Calculated properties

We ran HSE06 on a F–Mg defect pair (F_O–Mg_Hf) in o-hafnium oxide (Pca2₁) (most favourable atomic arrangement for each defect charge) (remark: not checked against measurements) and found that its lowest principal value of the elastic dipole (positive if it expands the crystal) (charge -3, Fermi level at the valence band top) is 1.8 eV, its middle principal value of the elastic dipole (positive if it expands the crystal) (charge -3, Fermi level at the valence band top) is 7.2 eV and its highest principal value of the elastic dipole (positive if it expands the crystal) (charge -3, Fermi level at the valence band top) is 19.9 eV.